formula & symmetry & method & result \\
\hline
TeSe5 & P1 & PBE+D3(BJ) & mean Se–neighbor distance (2 nearest neighbors) 2.498 Å \\
BiSb₃SSe₅ & Cm & PBE+D3(BJ) & mean Se–neighbor distance (2 nearest neighbors) 2.772 Å \\
SeS2 & C2 & PBE+D3(BJ) & mean Se–neighbor distance (2 nearest neighbors) 2.269 Å; mean S–neighbor distance (2 nearest neighbors) 2.168 Å \\
Ge₂BiSbSe₅ & Cm & GGA-PBE & mean Se–neighbor distance (2 nearest neighbors) 2.753 Å \\